DFT results

We ran PBEsol on HSE06 bands+SOC on C3Ge5 (I-42m) and found that its electron mobility at 300 K (along c) is 2676 cm²/(V s).
We ran r2SCAN on AgCl6IrRb2 (P-3m1) and found that its lowest optical phonon at the zone centre (negative if imaginary) is 48.26 cm⁻¹.
We ran AM05 on HgSe3TeZn3 (Pm) and found that its formation energy is -0.5 eV/atom.
We ran PBEsol on AgKTe (P4/nmm) and found that its volume is 29 Å³/atom.
When AlInTe3 (C2/m) is calculated with rVV10, the volume is 34 Å³/atom.
When CsF6Fe (R-3m) is calculated with B3LYP (remark: without LO-TO splitting), the highest zone-center phonon is 667 cm-1.
When Al6AsN5 (P31m) is calculated with rMS-RPBEl (remark: doubtful), the hole mass (harmonic mean over directions) is 1.676 m_e.
When IrLaPt (Imma) is calculated with PBEsol, the longitudinal speed of sound in a polycrystal is 4.251 km/s, the transverse speed of sound in a polycrystal is 2.181 km/s and the elastic Debye temperature is 273.1 K.
When GeSi9 (Imm2) is calculated with PET-OMAD-S (machine-learned potential), the lowest optical phonon at the zone centre (negative if imaginary) is 92.62 cm⁻¹, the mean lattice thermal conductivity at 300 K is 42.51 W/(m K) and the mean lattice thermal conductivity at 300 K with a single isotope of each element is 45.50 W/(m K). When Si0.9Ge0.1 (alloy, Fd-3m) is measured, the thermal conductivity is 10 W/(m K) (323 K, approximate value, thin film).
We ran HSE06 on Au2CaSrZn (Imm2) (remark: without LO-TO splitting) and found that its highest zone-center phonon is 154 cm-1.
When Pb3SeSnTe3 (P4/mmm) (+1% biaxial strain in the (001) plane) is calculated with PET-OMat-S (machine-learned potential), the energy relative to the unstrained cell is 2.088 meV/atom and the mean in-plane stress, positive in tension is 0.973 GPa.
When Al5As2Ga2Sb5 (R3m) (-1.2% uniaxial strain along [0001]) is calculated with HSE06, the calculated smallest direct gap is 0.990 eV, the energy relative to the unstrained cell is 1.364 meV/atom and the uniaxial stress, positive in tension is -1.330 GPa.
We ran r2SCAN on Li2HgSnTe4 (I-42m) (remark: doubtful) and found that its mean lattice thermal conductivity at 300 K is 1.644 W/(m K) and its lattice thermal conductivity across the c axis at 300 K is 1.864 W/(m K).
We ran PET-MAD-S 1.6 (machine-learned potential) on Al6CuTa (P4/mmm) and found that its volume is 15 Å³/atom.
We ran HSEsol on GeSn (P63mc) (-1% uniaxial strain along [0001]) and found that its calculated band gap is 0.0 eV.
We ran TPSS on β-SrCN2 (R-3m) (at 8 GPa) and found that its hole mass (harmonic mean over directions) is 0.809 m_e.
We ran r2SCAN on In2N2Sc5Ti (I4/mmm) and found that its density is 5.114 g/cm³, its mean distance to the nearest neighbour is 2.371 Å, its lattice constant a is 6.299 Å, its lattice constant c is 8.679 Å, its mean distance from Ti to its 2 nearest neighbours is 2.122 Å and its mean distance from Sc to its 2 nearest neighbours is 2.226 Å.
When HfTe6TiZr (P312) is calculated with r²SCAN+D3(BJ) (remark: without LO-TO splitting), the highest zone-center phonon is 229 cm-1.
When In4S2SeTe (R3m) is calculated with rVV10, the formation energy is -0.5 eV/atom.
We ran SevenNet-0 (machine-learned potential) on MgZnO2 (I41/amd) and found that its formation energy is -2.0 eV/atom.
When SSe3Sn5Te (R3m) is calculated with N12 (remark: doubtful: the gap is so narrow that the bands may be inverted), the electron effective mass is 0.15 m_e.
When AuSbSr2 (Amm2) is calculated with vdW-DF3-opt2, the elastic Debye temperature is 175.9 K.
When Cu2GePt3 (Cmmm) is calculated with PBEsol, the elastic Debye temperature is 285.5 K.
We ran SCAN on PtS3TeV (P3m1) and found that its density of states within about 0.2 eV of the Fermi level is 0.267 states/eV per atom, its spin polarisation near the Fermi level is 72.25 % and its largest spin moment on one atom is 1.553 μB.